* Pt2VO6 (I4/m, no. 87), temperature: 300, grain: 50: r2SCAN+U four-phonon scattering fraction for heat-carrying modes at room temperature from the Boltzmann transport equation with r2SCAN+U 2.6 %, phonon mean free path at 50% cumulative lattice thermal conductivity at room temperature (BTE, r2SCAN+U) 239.1 nm, fraction of bulk lattice thermal conductivity retained at a grain size of 50 nm (300 K, r2SCAN+U) 24 %
* AgPb2Zn2V3O12 (I41/acd), temperature: 300: r2SCAN+U four-phonon scattering fraction for heat-carrying modes at room temperature from the Boltzmann transport equation with r2SCAN+U 13.0 %, phonon mean free path at 50% cumulative lattice thermal conductivity at room temperature (BTE, r2SCAN+U) 4.1 nm
* TiTaO4 (P2_1/c, no. 14), temperature: 300: r2SCAN+U four-phonon scattering fraction for heat-carrying modes at room temperature from the Boltzmann transport equation with r2SCAN+U 9.2 %, phonon mean free path at 50% cumulative lattice thermal conductivity at room temperature (BTE, r2SCAN+U) 21.1 nm
* ZnNiPt2O6 (Cmmm, no. 65): r2SCAN+U four-phonon scattering fraction for heat-carrying modes at room temperature from the Boltzmann transport equation with r2SCAN+U 13.4 %, enhancement of lattice thermal conductivity by isotopic purification at room temperature (r2SCAN+U) 1.9 %
* Ba3Ni2O6 (R-3c), temperature: 300: r2SCAN+U four-phonon scattering fraction for heat-carrying modes at room temperature from the Boltzmann transport equation with r2SCAN+U 5.0 %, phonon mean free path at 50% cumulative lattice thermal conductivity at room temperature (BTE, r2SCAN+U) 37.4 nm
* AgPb2Mg2V3O12 (I41/acd), temperature: 300: r2SCAN+U four-phonon scattering fraction for heat-carrying modes at room temperature from the Boltzmann transport equation with r2SCAN+U 15.8 %, phonon mean free path at 50% cumulative lattice thermal conductivity at room temperature (BTE, r2SCAN+U) 2.8 nm
* NiB4O7 (Cmcm), temperature: 300: r2SCAN+U four-phonon scattering fraction for heat-carrying modes at room temperature from the Boltzmann transport equation with r2SCAN+U 2.6 %, phonon mean free path at 50% cumulative lattice thermal conductivity at room temperature (BTE, r2SCAN+U) 174.1 nm
* monoclinic copper(II) oxide (C2/c, no. 15), temperature: 300: r2SCAN+U four-phonon scattering fraction for heat-carrying modes at room temperature from the Boltzmann transport equation with r2SCAN+U 7.5 %, phonon mean free path at 50% cumulative lattice thermal conductivity at room temperature (BTE, r2SCAN+U) 69.1 nm
* LiMoO2 (R-3m), temperature: 300: r2SCAN+U four-phonon scattering fraction for heat-carrying modes at room temperature from the Boltzmann transport equation with r2SCAN+U 8.7 %, phonon mean free path at 50% cumulative lattice thermal conductivity at room temperature (BTE, r2SCAN+U) 7.3 nm
* Cu2CdWO6 (Pbca, no. 61), temperature: 300: r2SCAN+U four-phonon scattering fraction for heat-carrying modes at room temperature from the Boltzmann transport equation with r2SCAN+U 9.7 %, phonon mean free path at 50% cumulative lattice thermal conductivity at room temperature (BTE, r2SCAN+U) 52.1 nm
* CdNpO4 (Cmmm), temperature: 300: r2SCAN+U four-phonon scattering fraction for heat-carrying modes at room temperature from the Boltzmann transport equation with r2SCAN+U 9.0 %, phonon mean free path at 50% cumulative lattice thermal conductivity at room temperature (BTE, r2SCAN+U) 26.7 nm
* CuCrO2 (R-3m), temperature: 300: r2SCAN+U four-phonon scattering fraction for heat-carrying modes at room temperature from the Boltzmann transport equation with r2SCAN+U 16.7 %, phonon mean free path at 50% cumulative lattice thermal conductivity at room temperature (BTE, r2SCAN+U) 119.0 nm
* ilmenite-type NiMnO3, temperature: 300: r2SCAN+U four-phonon scattering fraction for heat-carrying modes at room temperature from the Boltzmann transport equation with r2SCAN+U 4.0 %, phonon mean free path at 50% cumulative lattice thermal conductivity at room temperature (BTE, r2SCAN+U) 96.7 nm
* Cu8ZnCoTa6O24 (R3), temperature: 300: r2SCAN+U four-phonon scattering fraction for heat-carrying modes at room temperature from the Boltzmann transport equation with r2SCAN+U 10.1 %, phonon mean free path at 50% cumulative lattice thermal conductivity at room temperature (BTE, r2SCAN+U) 21.6 nm
* KMn2FeO6 (Cmcm, no. 63), temperature: 300: r2SCAN+U four-phonon scattering fraction for heat-carrying modes at room temperature from the Boltzmann transport equation with r2SCAN+U 12.2 %, phonon mean free path at 50% cumulative lattice thermal conductivity at room temperature (BTE, r2SCAN+U) 21.3 nm
* Ge2VO6 (P42/mnm), temperature: 300: r2SCAN+U four-phonon scattering fraction for heat-carrying modes at room temperature from the Boltzmann transport equation with r2SCAN+U 2.8 %, phonon mean free path at 50% cumulative lattice thermal conductivity at room temperature (BTE, r2SCAN+U) 67.7 nm, enhancement of lattice thermal conductivity by isotopic purification at room temperature (r2SCAN+U) 3.1 %